Computed values

the O site occupied by H in a stack of amorphous Al2O3 between two TiN(001) contacts with an extra 5.2 O per nm² (mixed Al/Ti site (2 Al, 1 Ti), 1.8 Å from the electrode's outermost plane at interface 1, 8.6×10¹³ cm⁻²) was studied in DFT-HSE06 (remark: one site in one model; not checked against measurements), where its defect formation energy at the electrode Fermi level, referenced to H2 and O2 molecules equals 4.52 eV.
Within LAK, C-substituted O site in an a-HfO2 stack with W(110) electrodes on both sides and 6.2 more O per square nanometre (mixed Hf/W site (1 Hf, 2 W), 1.0 Å from the electrode's outermost plane at interface 1, 8.8×10¹³ cm⁻²) (remark: one site in one model; not checked against measurements) is found to have a defect formation energy at the Fermi energy of the electrode relative to graphite and O2 molecules of 4.39 eV.
Within DFT-HSE06, La on Mo's site in a stack of amorphous Al2O3 between Mo(110) electrodes with 6.2 more O per nm² (in the electrode's outer plane at interface 1, at a site bonded to 6 Mo + 3 O, 8.9×10¹³ per cm²) (remark: one site in one model; a hybrid's energy for a metal is a doubtful reference; not checked against measurements) is found to have a formation energy at the electrode's Fermi level (against double hcp La and bcc Mo) of -1.78 eV.
Within LAK, interstitial H in a stack of monoclinic HfO2(001) sandwiched between TiN(111) electrodes (0.9 Å from the outermost atomic plane of the electrode at interface 1, 6.3×10¹³ cm⁻²) (remark: one site in one model; not checked against measurements) is found to have a formation energy at the metal gate Fermi level, chemical potential from H2 molecules of -0.63 eV.
Within LAK, an O vacancy in a stack of amorphous Al2O3 between TaN(001) electrodes with 4.8 more O per nm² (3.7 Å from the electrode's outer plane at interface 2, in the amorphous Al2O3, at a site bonded to 3 Al, 8.0×10¹³ per cm²) (remark: one site in one model; includes a wider rearrangement of the stack; not checked against measurements) is found to have a formation energy at the metal gate Fermi level, chemical potential from O2 molecules of 6.40 eV, a scavenging energy for moving this site's O to an interstitial site inside the electrode (negative = favourable) of 4.94 eV and an energy cost of taking O from this site to the nearer interface (negative = energy gain) of 3.27 eV.
Within DFT-r2SCAN, an O vacancy in a stack of orthorhombic Hf0.5Zr0.5O2 between TiN(111) electrodes (orthorhombic Hf0.5Zr0.5O2 side of interface 1, 6.8 Å from the outer electrode plane, site with 1 Hf and 2 Zr nearest neighbors, sheet density 6.3×10¹³ cm⁻²) (remark: one site in one model; far spins add noise; not checked against measurements) is found to have a formation energy at the metal gate Fermi level, chemical potential from O2 molecules of 6.59 eV, a scavenging energy for moving this site's O to an interstitial site inside the electrode (negative = favourable) of 7.74 eV, a scavenging energy for moving this site's O into an existing N vacancy in the electrode (negative = favourable) of 1.72 eV and an energy cost of taking O from this site to the nearer interface (negative = energy gain) of 0.74 eV.
the Si_Hf defect in an MIM stack of orthorhombic Hf0.5Zr0.5O2 between W(001) electrodes (interface 1, 1.0 Å from the electrode's outer plane, site bound to 6 O, 7.5×10¹³ /cm²) was studied in DFT-r2SCAN (remark: one site in one model; the defect moves or rebonds away from this site; includes a wider rearrangement of the stack; not checked against measurements), where its energy of formation with respect to silicon and hexagonal close-packed hafnium, evaluated at the electrode Fermi level equals 1.81 eV.
N-substituted O site in an a-SiO2 stack with W(110) electrodes on both sides and 1.8 more O per square nanometre (mixed Si/W site (1 Si, 2 W), 1.3 Å from the electrode's outermost plane at interface 1, 8.8×10¹³ cm⁻²) was studied in DFT-r2SCAN (remark: one site in one model; not checked against measurements), where its defect formation energy at the electrode Fermi level, referenced to N2 and O2 molecules equals 2.05 eV.
Within DFT-r2SCAN, interstitial O in a stack of amorphous HfO2 and amorphous SiO2 between TiN(001) electrodes with 1.7 more O per nm² (2.0 Å from the electrode's outer plane at interface 1 (with the amorphous HfO2), 8.6×10¹³ per cm²) (remark: one site in one model; the defect moves or rebonds away from this site; includes a wider rearrangement of the stack; not checked against measurements) is found to have a formation energy at the metal gate Fermi level, chemical potential from O2 molecules of -4.69 eV.
an O vacancy in an O-enriched stack of monoclinic HfO2(010) between Mo(110) electrodes, 5.6 extra O per nm² (N = 9.4×10¹³ cm⁻², m-HfO2 site coordinated to 3 Hf, 4.7 Å from the electrode's outermost plane at interface 2) was studied in DFT-r2SCAN (remark: one site in one model; not checked against measurements), where its formation energy at the metal gate Fermi level, chemical potential from O2 molecules equals 6.66 eV, its scavenging energy for moving this site's O to an interstitial site inside the electrode (negative = favourable) equals 5.80 eV and its energy cost of taking O from this site to the nearer interface (negative = energy gain) equals 2.67 eV.
Within DFT-r2SCAN, V_O in an Mo(110)/a-SiO2/Mo(110) stack with 1.8 extra O atoms per nm² (in a-SiO2, 9.2 Å from the outermost atomic plane of the electrode at interface 1, coordinated by 2 Si, 8.9×10¹³ cm⁻²) (remark: one site in one model; includes a wider rearrangement of the stack; not checked against measurements) is found to have a formation energy at the metal gate Fermi level, chemical potential from O2 molecules of 6.35 eV, a scavenging energy for moving this site's O to an interstitial site inside the electrode (negative = favourable) of 5.39 eV and an energy cost of taking O from this site to the nearer interface (negative = energy gain) of 2.23 eV.
Within DFT-r2SCAN, La on Zr's site in a stack of monoclinic ZrO2(010) between TiN(001) electrodes with 5.5 more O per nm² (5.9 Å from the electrode's outer plane at interface 1, in the monoclinic ZrO2, at a site bonded to 7 O, 9.2×10¹³ per cm²) (remark: one site in one model; not checked against measurements) is found to have a formation energy at the electrode Fermi level, referenced to dhcp La and hcp Zr of 1.30 eV.